Computed values

Within r²SCAN, CaPdAu11 in C2/m is found to have a states at Fermi level with spin-orbit coupling of 0.28 per eV per atom. lanthanum tristannide (LaSn3) in P6_3/mmc was studied in r²SCAN, where its states at Fermi level with spin-orbit coupling equals 0.55 per eV per atom. TaGe in P213 was studied in r²SCAN, where its states at Fermi level with spin-orbit coupling equals 0.31 per eV per atom. InCrTe3 in P2_1/m was studied in r²SCAN+rVV10, where its states at Fermi level with spin-orbit coupling equals 0.23 per eV per atom. Within r²SCAN, TaAu3 in Pmmn is found to have a states at Fermi level with spin-orbit coupling of 0.32 per eV per atom. Within r²SCAN, CrFePt6 in P4/mmm is found to have a states at Fermi level with spin-orbit coupling of 1.07 per eV per atom and a cohesive energy with spin-orbit coupling of 5.17 eV/atom. Ni3Pt12Al in P4/mmm was studied in r²SCAN, where its states at Fermi level with spin-orbit coupling equals 1.23 per eV per atom and its cohesive energy with spin-orbit coupling equals 5.16 eV/atom. YRhBi2 in P4/nmm was studied in r²SCAN+rVV10, where its states at Fermi level with spin-orbit coupling equals 0.48 per eV per atom. CoNiSn4 in P4/mmm was studied in r²SCAN, where its states at Fermi level with spin-orbit coupling equals 0.28 per eV per atom. PaNiRh2 in P4/mmm was studied in r²SCAN, where its states at Fermi level with spin-orbit coupling equals 0.71 per eV per atom. SrIr2Zn2B in P4/mmm was studied in r²SCAN, where its states at Fermi level with spin-orbit coupling equals 0.37 per eV per atom. ScHfTi in Cmcm was studied in r²SCAN, where its states at Fermi level with spin-orbit coupling equals 0.87 per eV per atom and its cohesive energy with spin-orbit coupling equals 4.85 eV/atom. Cu4AuSb in F-43m was studied in r²SCAN, where its states at Fermi level with spin-orbit coupling equals 0.20 per eV per atom. Within r²SCAN, Cs2Tl3Pb in C2/c is found to have a states at Fermi level with spin-orbit coupling of 0.58 per eV per atom. CaLaPdSn2 in C2/m was studied in r²SCAN, where its states at Fermi level with spin-orbit coupling equals 0.43 per eV per atom. Within r²SCAN, ScAuZnIn in F-43m is found to have a states at Fermi level with spin-orbit coupling of 0.29 per eV per atom.